Simulation summary

r2SCAN+D3(BJ) gives a two-dimensional structure of SSeTi [P3m1, No. 156] (1 layer) an energy of cleavage of 0.42 J/m².
PET-MAD-S 1.6+D3(BJ) (machine-learned potential) gives a two-dimensional structure of antimony trisulfide (Sb2S3) [R-3m, No. 166] (3 layers) an energy of cleavage of 0.36 J/m².
PBE+D3(BJ) gives a two-dimensional structure of AgAsBiCl [R3m, No. 160] (4 layers) an energy of cleavage of 1.11 J/m².
PBE+D3(BJ) gives a sheet of Janus PtSSe [P3m1] (4 layers) an energy of cleavage of 0.75 J/m².
SevenNet-0+D3(BJ) (machine-learned potential) predicts that a two-dimensional structure of beta-tellurium dioxide [Pbca, No. 61] (1 layer) has an energy of cleavage of 0.58 J/m².
rev-vdW-DF2 predicts that a sheet of SbAsO4 [P21/m] (2 layers) has an energy of cleavage of 0.48 J/m².
PET-OMat-S+D3(BJ) (machine-learned potential) predicts that a two-dimensional structure of BiS3Sb3Te3 [Cm, No. 8] (2 layers) has an energy of cleavage of 0.43 J/m².
LDA+U predicts that a two-dimensional structure of Cu2S2Se2W [Fmm2, No. 42] (2 layers) has an energy of cleavage of 0.22 J/m².
r2SCAN+rVV10 predicts that a two-dimensional structure of MoSSe [Cm, No. 8] (1 layer) has an energy of cleavage of 0.35 J/m².
PBE+D3(BJ) predicts that a sheet of W4S7Te [Cm] (1 layer) has an energy of cleavage of 0.54 J/m².
PBE+D3(BJ) predicts that a sheet of HfTiN2Cl2 [P21/m] (2 layers) has an energy of cleavage of 0.26 J/m².
PBE+D3(BJ) predicts that a sheet of NbMoS4 [Cm] (1 layer) has an energy of cleavage of 0.59 J/m².
PBE+D3(BJ) predicts that a sheet of WMoSe4 [Pmmn] (1 layer) has an energy of cleavage of 0.56 J/m².
optB88-vdW gives a two-dimensional structure of NbS4W [Cm, No. 8] (1 layer) an energy of cleavage of 0.54 J/m².
PBE+D3(BJ) gives a two-dimensional structure of ordered AlSe0.5S0.5 [R3m, No. 160] (2 layers) an energy of cleavage of 0.29 J/m².
PBE+D3(BJ) predicts that a two-dimensional structure of SSeTa [R3m, No. 160] (2 layers) has an energy of cleavage of 0.58 J/m².
PBE+D3(BJ) gives a two-dimensional structure of ordered ZrSSe0.5Te0.5 [Pm, No. 6] (2 layers) an energy of cleavage of 0.45 J/m².
PBE+D3(BJ) gives a sheet of 1T-TiSe2 [P-3m1] (2 layers) an energy of cleavage of 0.60 J/m².
PBE+D3(BJ) gives a two-dimensional structure of BrINbO [C2, No. 5] (1 layer) an energy of cleavage of 0.26 J/m².
r2SCAN+D3(BJ) predicts that a two-dimensional structure of copper(II) selenide (CuSe) [P4/nmm, No. 129] (1 layer) has an energy of cleavage of 0.63 J/m².
PET-MAD-S 1.6+D3(BJ) (machine-learned potential) predicts that a two-dimensional structure of Pt2S6Sn [P-31m, No. 162] (2 layers) has an energy of cleavage of 0.38 J/m².
rev-vdW-DF2 predicts that a two-dimensional structure of tin monoxide (SnO) [Pmn2_1, No. 31] (2 layers) has an energy of cleavage of 0.31 J/m².
PBE+D3(BJ) predicts that a two-dimensional structure of BrGaS [Pmmn, No. 59] (2 layers) has an energy of cleavage of 0.26 J/m².
PBEsol+D3(BJ) gives a two-dimensional structure of 2H-tin disulfide [P-3m1, No. 164] (2 layers) an energy of cleavage of 0.52 J/m².